Computed values

- the reaction RuCl2* → RuCl* + Cl* on Al/Ru-terminated RuAl(110): rev-vdW-DF2 (remark: this method missed its lab check; the barrier may be too low, as DFT didn't follow the whole path) activation barrier relative to the adsorbed reactant 0.41 eV
- reaction Ir(Me-amd)(CO)2* → Ir(Me-amd)(CO)* + CO* on Ir(111) precovered with 11.2 Al per nm², 1.61 nm² cell, Me-amd: N,N'-dimethylacetamidinate: r²SCAN+rVV10//rev-vdW-DF2 (remark: the same calculation in rev-vdW-DF2 missed its lab check on clean surfaces' barriers; the surface itself rearranges; an adsorbed state may be short-lived; the barrier may be far too high, as the path may not begin at the reactant's lowest pose; the search may have missed a lower arrangement of the layer) activation barrier relative to the adsorbed reactant 1.90 eV
- reaction Cu(hfac)(cod)* → Cu(CF3C(O)CC(CF3)O)(cod)* + H* on Al-terminated θ-CuAl2(001) precovered with 21.9 Cu per nm², 1.83 nm² cell, cod: 1,5-cyclooctadiene, hfac: hexafluoroacetylacetonate: optB88-vdW//rev-vdW-DF2 (remark: the same calculation in rev-vdW-DF2 missed its lab check on clean surfaces' barriers; the surface itself rearranges; the layer rearranges into a lower form than its reference; an adsorbed state may be short-lived; it may split as it lands; the barrier may be far too high, as the path may not begin at the reactant's lowest pose; counts from the reactant's rearranged layer; the top may be too high, as its layer is in a higher form than the reactant's; the layer is metastable) activation barrier relative to the adsorbed reactant 1.59 eV
- the reaction SiH2I2* → SiHI2* + H* on Ni/Si-terminated NiSi(111) precovered with 1.9 Me-amd per nm², 1.54 nm² cell, Me-amd: N,N'-dimethylacetamidinate: optB88-vdW//rev-vdW-DF2 (remark: the same calculation in rev-vdW-DF2 missed its lab check on clean surfaces' barriers; a pose with a barely broken bond is lower; an adsorbed state may be short-lived; it may split as it lands; the layer rearranges into a higher form than its reference, and a lower one may exist; the search may have missed a lower arrangement of the layer; getting through the layer probably has a higher barrier; only an estimate, as no saddle converged) activation barrier relative to the adsorbed reactant 0.35 eV
- the reaction Al(dmap)(CH3)2* → Al(CH3)2* + dmap* on Al-terminated Ni2Al3(10-11), dmap: 1-dimethylamino-2-propoxide: RPBE//rev-vdW-DF2 (remark: the barrier may be too low, as DFT didn't follow the whole path; DFT didn't follow the whole path) activation barrier relative to the adsorbed reactant 0.46 eV, transition-state energy relative to the gas-phase reactant 0.19 eV
- reaction Rh(cod)(Cp)* → Rh(Cp)* + cod* on Rh(211) precovered with 1.1 (Cp) per nm², 1.78 nm² cell, cod: 1,5-cyclooctadiene: rev-vdW-DF2 (remark: this method missed its lab check on clean surfaces' barriers; an adsorbate's ring lies on the surface, and has nearly left its metal; DFT didn't follow the whole path) activation barrier relative to the adsorbed reactant 0.63 eV
- fragmentation of surface-bound Mo(HCl)(NH) into surface-bound Mo(NH) and HCl on the (001) face of beta-Mo₂N terminated by molybdenum and nitrogen: rev-vdW-DF2 (remark: this method missed its lab check) activation barrier relative to the adsorbed reactant 0.35 eV
- reaction Ti(CH3CH(CH3)O)4* → TiO(CH3CH(CH3)O)3* + CH3CHCH3* on N/Ti-terminated TiN(100): RPBE//rev-vdW-DF2 activation barrier relative to the adsorbed reactant 1.14 eV, transition-state energy relative to the gas-phase reactant 0.80 eV
- SiH₃Cl* → SiH₃* + Cl* on O-precovered, Si-terminated Mo₃Si(110) (17.0 O/nm²), 1.35 nm² cell: rev-vdW-DF2 (remark: this method missed its lab check on clean surfaces' barriers; the surface itself rearranges; the layer rearranges into a lower form than its reference; it may split as it lands; the layer has a lower arrangement that the search missed; the barrier may be too high, as the path starts above the reactants' lowest state; counts from the reactant's rearranged layer; the top may be too high, as its layer is in a higher form than the reactant's; the search may have missed a lower arrangement of the layer; may include a further rebuilding of the surface) activation barrier relative to the adsorbed reactant 2.84 eV
- dissociation step *CH₃NC(CH₃)(O)NCH₃ → *CH₃NC(CH₃)O + *CH₃N on the (111) facet of Cu: optB88-vdW//rev-vdW-DF2 (remark: the same calculation in rev-vdW-DF2 missed its lab check) activation barrier relative to the adsorbed reactant 0.30 eV
- elementary step (CH₃)₂NNH₂* → CH₃N(CH₂)NH₂* + H* on the Ru(0001) surface precovered by 3.1 Me-amd nm⁻², 1.59 nm² cell, Me-amd: N,N'-dimethylacetamidinate: optB88-vdW//rev-vdW-DF2 (remark: the same calculation in rev-vdW-DF2 missed its lab check on clean surfaces' barriers) activation barrier relative to the adsorbed reactant 0.67 eV
- elementary step HCOOH* → HCOO* + H* on CH₂CHCHCH₂-covered Mo(110) with 1.8 preadsorbed CH₂CHCHCH₂ per nm², 1.12 nm² cell: rev-vdW-DF2 (remark: this method missed its lab check on clean surfaces' barriers; the layer has a lower arrangement that the search missed) activation barrier relative to the adsorbed reactant 0.52 eV, E_a of the reverse step, with the products adsorbed apart as the reference 1.97 eV, difference in gas-referenced transition-state energy between the covered and clean surfaces (covered − clean) -0.02 eV
- adsorbed-state conversion of Hf(NH)Cl₂ into Hf(HCl)NCl on (100)-oriented HfN with hafnium/nitrogen surface termination: optB88-vdW//rev-vdW-DF2 (remark: the same calculation in rev-vdW-DF2 missed its lab check) activation barrier relative to the adsorbed reactant 3.11 eV
- reaction CH3C(CH2)CH2* → tmm* + H* on Al-terminated NiAl(100), tmm: trimethylenemethane: r²SCAN+rVV10//rev-vdW-DF2 (remark: the same calculation in rev-vdW-DF2 missed its lab check) activation barrier relative to the adsorbed reactant 0.86 eV
- chlorine transfer from adsorbed SiClI to the Si-terminated HfSi(210) surface (b < c < a setting) to form adsorbed SiI: r²SCAN+rVV10//rev-vdW-DF2 (remark: the same calculation in rev-vdW-DF2 missed its lab check) activation barrier relative to the adsorbed reactant 0.16 eV
- reaction cyclo[C(CH₃)(SiCl)CHCHCHCH]* → cyclo[C(CH₃)(Si)CHCHCHCH]* + Cl* on Si-terminated ZrSi₂(021) (axes c < a < b): optB88-vdW//rev-vdW-DF2 (remark: the same calculation in rev-vdW-DF2 missed its lab check) activation barrier relative to the adsorbed reactant 0.28 eV
- reaction tmeda* → CH₃N(CH₃)CH₂CHN(CH₃)CH₃* + H* on Co/Si-terminated CoSi₂(110), tmeda: tetramethylethylenediamine: rev-vdW-DF2 (remark: this method missed its lab check) activation barrier relative to the adsorbed reactant 0.90 eV, transition-state energy relative to the gas-phase reactant -0.60 eV
- reaction Mo(cyclo[CCHCHCHCH])* → Mo* + cyclo[CCHCHCHCH]* on Si-terminated hexagonal MoSi2(10-11): r²SCAN+rVV10//rev-vdW-DF2 (remark: the same calculation in rev-vdW-DF2 missed its lab check; DFT didn't follow the whole path) activation barrier relative to the adsorbed reactant 2.28 eV
- AlBrI₂* dissociation to AlI₂* + Br* on the (110) face of Al-terminated D0₂₃ (ZrAl3-type) ZrAl₃: RPBE//rev-vdW-DF2 activation barrier relative to the adsorbed reactant 0.02 eV, transition-state energy relative to the gas-phase reactant -1.54 eV
- the reaction AlH(CH3)2* → Al(CH3)2* + H* on Al/Sc-terminated Al3Sc(111) precovered with 3.0 (Cp) per nm², 2.03 nm² cell: rev-vdW-DF2 (remark: this method missed its lab check on clean surfaces' barriers; the surface itself rearranges; may include a further rebuilding of the surface) activation barrier relative to the adsorbed reactant 0.08 eV, E_a of the reverse step, with the products adsorbed apart as the reference 0.33 eV, transition-state energy relative to the gas-phase reactant -1.20 eV
- surface reaction SiCl₂F_ads → SiClF_ads + Cl_ads on C54-type TiSi₂(131) terminated by both Si and Ti atoms (axis convention a < b < c): optB88-vdW//rev-vdW-DF2 (remark: the same calculation in rev-vdW-DF2 missed its lab check) activation barrier relative to the adsorbed reactant 0.06 eV
- reaction TaCp(NH)(CO)2* → TaCp(CO)2* + NH* on N-terminated ε-TaN(10-11): optB88-vdW//rev-vdW-DF2 (remark: the same calculation in rev-vdW-DF2 missed its lab check; the barrier may be far too high, as the path may not begin at the reactant's lowest pose; only an estimate, as no saddle converged) activation barrier relative to the adsorbed reactant 0.72 eV
- reaction AlH(CH3)2* → Al(CH3)2* + H* on Al-terminated γ-TiAl(110) precovered with 8.8 Cl per nm², 1.37 nm² cell: rev-vdW-DF2 (remark: this method missed its lab check on clean surfaces' barriers; the surface itself rearranges; the layer rearranges into a lower form than its reference; it may split as it lands; the layer has a lower arrangement that the search missed; counts from the reactant's rearranged layer; the top may be too high, as its layer is in a higher form than the reactant's; the search may have missed a lower arrangement of the layer; may include a further rebuilding of the surface; the layer is metastable) activation barrier relative to the adsorbed reactant 0.60 eV
- the reaction SiH3Cl* → SiH3* + Cl* on Co/Si-terminated CoSi(100) precovered with 3.4 CO per nm², 1.17 nm² cell: optB88-vdW//rev-vdW-DF2 (remark: the same calculation in rev-vdW-DF2 missed its lab check on clean surfaces' barriers; it may split as it lands; the barrier may be too high, as the path starts above the reactants' lowest state) activation barrier relative to the adsorbed reactant 0.54 eV
- reaction iPr-amd* → CH3CH(CH3)NC(CH2)NCH(CH3)CH3* + H* on Al/Cu-terminated η2-CuAl(001) (axes b < c < a), iPr-amd: N,N'-diisopropylacetamidinate: RPBE//rev-vdW-DF2 activation barrier relative to the adsorbed reactant 1.80 eV
- reaction AlH3(N(CH3)3)* → AlH3* + N(CH3)3* on Al-terminated Al3Ti(110) precovered with 6.4 I per nm², 1.4 nm² cell: optB88-vdW//rev-vdW-DF2 (remark: the same calculation in rev-vdW-DF2 missed its lab check on clean surfaces' barriers; an adsorbed state may be short-lived; the layer has a lower arrangement that the search missed; only an estimate, as no saddle converged) activation barrier relative to the adsorbed reactant 0.94 eV
- AlCpCl2(ads) → AlCpCl(ads) + Cl(ads) on Al/Ir-terminated IrAl (110): r²SCAN+rVV10//rev-vdW-DF2 (remark: the same calculation in rev-vdW-DF2 missed its lab check; an adsorbate's ring lies on the surface, and has nearly left its metal; the saddle has no imaginary mode on a rigid slab) activation barrier relative to the adsorbed reactant 0.31 eV
- the reaction SiH3Cl* → SiH3* + Cl* on Si-terminated NbSi2(10-12) precovered with 6.5 Br per nm², 1.53 nm² cell: r²SCAN+rVV10//rev-vdW-DF2 (remark: the same calculation in rev-vdW-DF2 missed its lab check on clean surfaces' barriers; the surface itself rearranges; only an estimate, as no saddle converged) activation barrier relative to the adsorbed reactant 1.10 eV, E_a of the reverse step, with the products adsorbed apart as the reference 0.91 eV, transition-state energy relative to the gas-phase reactant 0.79 eV
- TaBr₅* → TaBr₄* + Br* on I-precovered, Si-terminated TaSi₂(10-12) (6.5 I/nm²), 1.53 nm² cell: RPBE//rev-vdW-DF2 (remark: the surface itself rearranges; an adsorbed state may be short-lived; the layer rearranges into a higher form than its reference, and a lower one may exist; the search may have missed a lower arrangement of the layer; only an estimate, as no saddle converged; the reactant is unbound in this method, so this means little) activation barrier relative to the adsorbed reactant 1.86 eV